formula	symmetry	system	theory	remark	result	observed
zincite (ZnO)	-	uniaxial [0001] strain of +2.4%, laterally clamped	DFT (PBE)	-	calculated band gap 0.65 eV	unstrained ZnO (wurtzite, P63mc): band gap 3.2 eV
Hf2TiS6	C2/m	+2% biaxial strain in the (001) plane	LAK	doubtful	mean electron effective mass 1.03 electron masses	-
HfGe₂TiO₈	#25	uniaxial strain ε = +2% along [010]	PBE+D3(BJ)	-	energy relative to the unstrained cell 2.228 meV/atom; uniaxial stress, positive in tension 3.456 GPa	-
InAsS4	-	sheet, +4% biaxial strain in its plane	PBE+D3	-	work function 6.37 eV	-
AuAgHg₂	#25	under biaxial strain of -2.25% in the (001) plane	DFT (PBEsol)	doubtful	energy relative to the unstrained cell 6.156 meV/atom	-
Mg3CdZn4O8	Pm	-1% uniaxial strain along [001]	DFT (PBEsol)	-	hole mass (harmonic mean over directions) 0.667 m_e; energy relative to the unstrained cell 0.591 meV/atom; uniaxial stress, positive in tension -1.449 GPa	-
Zr₂S₂SeTe	-	isolated sheet, biaxially strained in plane by +3%	r2SCAN+SOC	doubtful	electron affinity 4.95 eV	-
LaYAl2O6	I-42m	-3% biaxial strain in the (001) plane	DFT (PBE)	-	energy relative to the unstrained cell 21.46 meV/atom; mean in-plane stress, positive in tension -11.01 GPa	-
HfTa₂Nb₃C₆	#8	under biaxial strain of +1.5% in the (100) plane	PET-MAD-S 1.6 (machine-learned potential)	-	energy relative to the unstrained cell 6.521 meV/atom; mean in-plane stress, positive in tension 6.201 GPa	-
NbVW2	P2/m	+1.2% uniaxial strain along [010]	DFT (PBE)	-	lattice constant a 2.743 Å; lattice constant b 4.520 Å; lattice constant c 5.226 Å; density 13.31 g/cm³; mean distance to the nearest neighbour 2.712 Å; shortest distance from W to its first shell of neighbours 2.691 Å	-
Ga₂S₂Te	#109	under biaxial strain of +1.6% in the (001) plane	DFT (PBEsol)	-	lattice constant a 7.169 Å; lattice constant c 10.01 Å; density 4.276 g/cm³; mean distance to the nearest neighbour 2.349 Å; shortest distance from S to its first shell of neighbours 2.293 Å; longest distance from S to its first shell of neighbours 2.348 Å	-
InGaAlAs₃	#8	-	PET-OMat-S+D3(BJ) (machine-learned potential)	-	lowest optical phonon at the zone centre (negative if imaginary) 55.18 cm⁻¹	-
Si₂GeO₆	#21	under biaxial strain of -2% in the (001) plane	rigid-ion Morse (force field)	-	energy relative to the unstrained cell 4.957 meV/atom; mean in-plane stress, positive in tension -2.686 GPa	-
ordered GeS₀.₇₅Se₀.₂₅	#166	at 1.5 GPa	PET-OMAD-S (machine-learned potential)	-	volume 19.2 Å³ per atom	-
Li4CaHgSn2	R-3m	-	MACE-MPA-0 (machine-learned potential)	-	shear modulus (Hill average) 18.34 GPa; Young's modulus (Hill average) 45.07 GPa; elastic constant C11 65.17 GPa; elastic constant C12 12.69 GPa; elastic constant C13 10.74 GPa; elastic constant C33 52.21 GPa	-
Hf2AuAl3	R-3m	-1.2% biaxial strain in the (11-20) plane	MACE-MPA-0 (machine-learned potential)	-	volume 17.2 Å³ per atom	-
Ta₂AuAg	#47	-	DFT (PBE)	-	density of states within about 0.2 eV of the Fermi level 0.778 states/eV per atom; mean Fermi velocity 4.812 10⁵ m/s	-
PtSTe	#156	-	LDA (VWN)	doubtful	mean Fermi velocity 4.626 10⁵ m/s	-
YScPb	#139	in the YScGe lattice	DFT (PBE)	-	calculated band gap 0.00 eV	-
BaF₂	#225	in the SrF₂ lattice	HSE06 hybrid DFT	-	calculated band gap 9.49 eV	unstrained BaF2 (fluorite, Fm-3m): band gap 10.59 eV (low temperature)
B2 CoGa	#221	-	DFT (PBE)	-	density of states within about 0.2 eV of the Fermi level 0.622 states/eV per atom; mean Fermi velocity 2.599 10⁵ m/s; largest spin moment on one atom 0.094 μB	-
HfTiOs₂As₂	#38	-	DFT-LDA	-	lattice constant a 7.660 Å; lattice constant b 11.16 Å; lattice constant c 6.430 Å; density 13.71 g/cm³; mean distance to the nearest neighbour 2.534 Å; shortest distance from As to its first shell of neighbours 2.461 Å	-
ordered InP₀.₂₅As₀.₇₅	#215	uniaxial strain ε = -0.8% along [111]	PET-OMAD-S (machine-learned potential)	-	volume 27.4 Å³ per atom	-
RhCo	P3m1	-	r2SCAN meta-GGA	-	density of states within about 0.2 eV of the Fermi level 1.106 states/eV per atom; mean Fermi velocity 3.308 10⁵ m/s; spin polarisation near the Fermi level -21.08 %; largest spin moment on one atom 2.040 μB	-